Computed values

According to HISS+SOC, a sheet of MgSn2O3 (Pmm2) (1 layer) (remark: doubtful) has an ionization potential of 5.1 eV. At the r²SCAN level, the hexagonal Fr3OI (10-10) surface (P63/mmc, hexagonal) (21.1 Å thick) shows an ionization potential of 3.3 eV. According to LDA, the orthorhombic SrHN (010) surface (Pnma, orthorhombic) (3.9 Å thick) has an ionization potential of 3.0 eV. According to r2SCAN+SOC, the (100) surface of Sr2Ti2As2OF2 (I4/mmm) (8.0 Å film) has an ionization potential of 2.7 eV. At the HISS level, a 2D sheet of monoclinic Sn4PtS3Se7 (Cm, monoclinic) (1-layer-thick film) (remark: doubtful) shows an ionization potential of 6.8 eV. At the HSE06 level, the tetragonal BaBiS2F (100) surface (P4/nmm, tetragonal) (8.4 Å thick) shows an ionization potential of 5.6 eV. According to PBEsol, the monoclinic InGa2As2Sb (010) surface (Cm, monoclinic) (4.2 Å thick) has an ionization potential of 5.1 eV. At the PBEsol level, the tetragonal Rb2AgBiCl6 (100) surface (I4/m, tetragonal) (14.6 Å thick) shows an ionization potential of 5.8 eV.